Q: What does HSE06 give for a missing Si atom near the interface of SiO2 on the polar faces of 4H-SiC (1.3 Å from the SiO2/4H-SiC(000-1) interface (C face, interface 2), on the SiC side, site bonded to 4 C) (remark: one site in one model; the defect moves or rebonds away from this site; this method missed its lab check)?
A: The transition level above valence band of amorphous SiO2 (+1/-1) is 4.92 eV and the transition level below conduction band of amorphous SiO2 (+1/-1) is 2.56 eV.

Task: estimate the HSE06 result for O interstitial near the o-HfO2(100)/a-SiO2 interface (1.3 Å into the amorphous SiO2 from interface 1, bonded to 1 O + 1 Si at charge 0, bonded to 1 Hf + 1 Si at charge -2) (remark: one site in one model; a metastable level; this method missed its lab check).
Answer: transition level above valence band of amorphous SiO2 (-1/-2) 2.08 eV and transition level below conduction band of amorphous SiO2 (-1/-2) 5.40 eV

Task: estimate the HSE06 result for an N vacancy near the SiO2/GaN interface, polar faces of GaN (1.3 Å inside GaN from its Ga-polar (0001) interface with SiO2 (interface 1), bonded to 4 Ga) (remark: one site in one model; a metastable level; the defect moves or rebonds away from this site; includes a wider rearrangement of the stack; not converged with the cell's size; this method missed its lab check).
Answer: transition level above valence band of amorphous SiO2 (+2/+1) 2.57 eV and transition level below conduction band of amorphous SiO2 (+2/+1) 4.90 eV

Task: estimate the HSE06 result for a Si dangling bond (backed by three Si, a model of the Pb1 centre) near the interface of SiO2 on Si(001), model 2 (1.1 Å on the silicon side of interface no. 2) (remark: one site in one model; this method failed its lab check).
Answer: transition level above valence band of amorphous SiO2 (0/-1) 4.85 eV and transition level below conduction band of amorphous SiO2 (0/-1) 2.62 eV